Simulation summary

amorphous InGaZnO4, In atom (bonded to 6 O; 3.91 Å from the defect) (the higher in coupling of 2 such) at an O vacancy holding one H (charge -1; as H on metal; the missing O was bonded to 2 In and 2 Zn; nearest metals In at 2.0 Å, Zn at 2.0 Å, In at 2.5 Å, Zn at 2.8 Å and Ga at 3.6 Å)
functional: LAK on r²SCAN geometries
remark: such values missed their lab check, which had only other elements; a learned potential made the glass; it may ionize in a larger cell; metals trap two of the electrons, and in HSE06 such forms are almost never as stable as charge +1
quadrupole coupling C_Q of ¹¹⁵In: 307 MHz

amorphous In-Ga-Zn-O (In:Ga:Zn = 1:1:4), In atom (bonded to 4 O; 3.40 Å from the defect) at an O vacancy holding one H (charge +1; as H on metal; the missing O was bonded to 4 Zn; nearest metals Zn at 1.9 Å, Zn at 2.1 Å, Zn at 2.4 Å, Zn at 2.8 Å and Zn at 2.9 Å)
functional: DFT-r2SCAN
remark: such values missed their lab check, which had only other elements; a learned potential made the glass
quadrupole coupling C_Q of ¹¹⁵In: -141 MHz
field-gradient asymmetry η: 0.64

indium gallium oxide (amorphous, 1 In per 1 Ga), In atom (bonded to 6 O at 2.07 to 2.65 Å), no defects, quench #1
functional: HSE06 on r²SCAN geometries
remark: such values missed their lab check, which had only other elements; a learned potential made the glass
quadrupole coupling C_Q of ¹¹⁵In: 246 MHz

amorphous In-Ga-Zn oxide (In:Ga:Zn = 5:1:3), In atom (bonded to 6 O; 3.67 Å from the defect) at an O vacancy holding two H (charge 0; as two H on metals; the missing O was bonded to 3 In and 1 Zn; nearest metals In at 2.0 Å, In at 2.5 Å, Zn at 2.5 Å, In at 2.7 Å and In at 2.8 Å)
functional: HSE06 on r²SCAN geometries
remark: such values missed their lab check, which had only other elements; a learned potential made the glass; includes a lasting rearrangement of the glass
quadrupole coupling C_Q of ¹¹⁵In: -111 MHz

indium zinc oxide (amorphous, 1 In per 3 Zn), In atom (bonded to 6 O; to 5 O without the defect; 3.05 Å from the defect) at an O vacancy holding one H (charge -1; as H on metal; the missing O was bonded to 3 In and 1 Zn; nearest metals In at 1.7 Å, Zn at 2.0 Å, Zn at 2.2 Å, Zn at 2.7 Å and Zn at 3.0 Å)
functional: LAK on r²SCAN geometries
remark: such values missed their lab check, which had only other elements; a learned potential made the glass; it may ionize in a larger cell; metals trap two of the electrons, and in HSE06 such forms are almost never as stable as charge +1
quadrupole coupling C_Q of ¹¹⁵In: 269 MHz

indium gallium oxide (amorphous, 3 In per 1 Ga), In atom (with a share of the trapped electrons; neighbours O at 2.11, 2.11, 2.26 and 2.42 Å; nearest metal Ga at 2.74 Å; 1.66 Å from the defect) at an O vacancy holding one H (charge -1; as H on metal; the missing O was bonded to 3 In and 1 Ga; nearest metals Ga at 1.3 Å, In at 1.7 Å, In at 2.6 Å, In at 2.6 Å and In at 3.7 Å)
functional: LAK on r²SCAN geometries
remark: such values missed their lab check, which had only other elements; a learned potential made the glass; metals trap two of the electrons, and in HSE06 such forms are almost never as stable as charge +1
quadrupole coupling C_Q of ¹¹⁵In: -296 MHz
field-gradient asymmetry η: 0.61

amorphous In-Ga-Zn-O (In:Ga:Zn = 1:1:2), In atom (bonded to 6 O; 3.77 Å from the defect) at interstitial H (charge -1; as a hydroxyl; nearest metals Zn at 2.4 Å, Zn at 2.5 Å, Zn at 2.6 Å, In at 2.8 Å and Zn at 3.1 Å)
functional: LAK on r²SCAN geometries
remark: such values missed their lab check, which had only other elements; a learned potential made the glass; it may ionize in a larger cell; metals trap two of the electrons, and in HSE06 such forms are almost never as stable as charge +1
quadrupole coupling C_Q of ¹¹⁵In: 173 MHz

amorphous In-Ga-Zn-O (In:Ga:Zn = 1:3:2), In atom (bonded to 6 O; 3.13 Å from the defect) at interstitial H (charge +1; as a hydroxyl; nearest metals Ga at 2.4 Å, Zn at 2.6 Å, In at 2.6 Å, Ga at 2.7 Å and Zn at 2.9 Å)
functional: DFT-r2SCAN
remark: such values missed their lab check, which had only other elements; a learned potential made the glass
quadrupole coupling C_Q of ¹¹⁵In: -134 MHz
field-gradient asymmetry η: 0.61

amorphous In-Ga-Zn-O (In:Ga:Zn = 4:2:3), In atom (bonded to 5 O and 1 H; to 6 O without the defect; 2.16 Å from the defect) at an O vacancy holding two H (charge 0; as two H on metals; the missing O was bonded to 4 In; nearest metals In at 2.1 Å, In at 2.2 Å, In at 2.6 Å, In at 2.6 Å and In at 3.3 Å)
functional: LAK on r²SCAN geometries
remark: such values missed their lab check, which had only other elements; a learned potential made the glass
quadrupole coupling C_Q of ¹¹⁵In: -185 MHz

amorphous In-Ga-Zn-O (In:Ga:Zn = 2:1:1), In atom (bonded to 5 O; to 6 O without the defect; 2.70 Å from the defect) at an O vacancy (charge +2; the missing O was bonded to 2 In and 1 Ga; nearest metals In at 2.3 Å, Ga at 2.4 Å, In at 2.4 Å, In at 2.7 Å and Ga at 3.5 Å)
functional: LAK on r²SCAN geometries
remark: such values missed their lab check, which had only other elements; a learned potential made the glass; includes a lasting rearrangement of the glass
quadrupole coupling C_Q of ¹¹⁵In: 193 MHz

amorphous In-Ga-Zn-O (In:Ga:Zn = 2:2:1), In atom (bonded to 6 O at 2.04 to 2.50 Å), no defects, quench #8
functional: LAK on r²SCAN geometries
remark: such values missed their lab check, which had only other elements; a learned potential made the glass
quadrupole coupling C_Q of ¹¹⁵In: -289 MHz

amorphous In-Ga-Zn-O (In:Ga:Zn = 3:1:2), In atom (bonded to 6 O at 2.08 to 2.56 Å), no defects, quench #4
functional: DFT-r2SCAN
remark: such values missed their lab check, which had only other elements; a learned potential made the glass
quadrupole coupling C_Q of ¹¹⁵In: -198 MHz
field-gradient asymmetry η: 0.31

amorphous In-Ga-Zn-O (In:Ga:Zn = 5:1:6), In atom (bonded to 6 O at 2.07 to 2.63 Å), no defects, quench #3
functional: r²SCAN with semicore states
remark: such values missed their lab check, which had only other elements; a learned potential made the glass
quadrupole coupling C_Q of ¹¹⁵In: -333 MHz

amorphous In-Ga-Zn-O (In:Ga:Zn = 4:1:1), In atom (bonded to 6 O at 2.07 to 2.55 Å), no defects, quench #4
functional: LAK on r²SCAN geometries
remark: such values missed their lab check, which had only other elements; a learned potential made the glass
quadrupole coupling C_Q of ¹¹⁵In: -183 MHz

indium zinc oxide (amorphous, 1 In per 1 Zn), In atom (with a share of the trapped electrons; neighbours O at 2.11, 2.16, 2.16, 2.25 and 2.27 Å; nearest metal In at 2.82 Å; 3.74 Å from the defect) at an O vacancy holding one H (charge -1; as H on metal; the missing O was bonded to 1 In and 3 Zn; nearest metals Zn at 1.8 Å, Zn at 2.1 Å, In at 2.2 Å, Zn at 2.4 Å and Zn at 3.3 Å)
functional: HSE06 on r²SCAN geometries
remark: such values missed their lab check, which had only other elements; a learned potential made the glass; it may ionize in a larger cell; metals trap two of the electrons, and in HSE06 such forms are almost never as stable as charge +1
quadrupole coupling C_Q of ¹¹⁵In: 196 MHz
field-gradient asymmetry η: 0.54

indium zinc oxide (amorphous, 5 In per 1 Zn), In atom (with a share of the trapped electrons; neighbours O at 2.04, 2.06, 2.08 and 2.13 Å; nearest metal In at 3.02 Å; 2.73 Å from the defect) at an O vacancy (charge 0; the missing O was bonded to 3 In and 1 Zn; nearest metals In at 1.8 Å, Zn at 2.4 Å, In at 2.6 Å, In at 2.7 Å and In at 3.0 Å)
functional: DFT-r2SCAN
remark: such values missed their lab check, which had only other elements; a learned potential made the glass; it may ionize in a larger cell; the sign means little, as η is near 1
quadrupole coupling C_Q of ¹¹⁵In: 342 MHz
field-gradient asymmetry η: 0.88

indium zinc oxide (amorphous, 2 In per 1 Zn), In atom (bonded to 6 O at 2.12 to 2.39 Å), no defects, quench #2
functional: LAK on r²SCAN geometries
remark: such values missed their lab check, which had only other elements; a learned potential made the glass
quadrupole coupling C_Q of ¹¹⁵In: 220 MHz

amorphous In-Ga-Zn-O (In:Ga:Zn = 10:1:1), In atom (bonded to 6 O; to 5 O without the defect; 3.52 Å from the defect) at an O vacancy (charge +2; the missing O was bonded to 3 In; nearest metals In at 2.3 Å, In at 2.3 Å, In at 2.5 Å, In at 3.1 Å and In at 3.2 Å)
functional: HSE06 on r²SCAN geometries
remark: such values missed their lab check, which had only other elements; a learned potential made the glass
quadrupole coupling C_Q of ¹¹⁵In: -115 MHz

amorphous In-Ga-Zn oxide (In:Ga:Zn = 2:1:2), In atom (bonded to 6 O; to 5 O without the defect; 2.70 Å from the defect) at interstitial H (charge +1; as a hydroxyl; nearest metals Zn at 2.5 Å, Zn at 2.5 Å, Zn at 2.5 Å, In at 2.6 Å and In at 2.7 Å)
functional: LAK on r²SCAN geometries
remark: such values missed their lab check, which had only other elements; a learned potential made the glass; the structure isn't a minimum in HSE06
quadrupole coupling C_Q of ¹¹⁵In: 200 MHz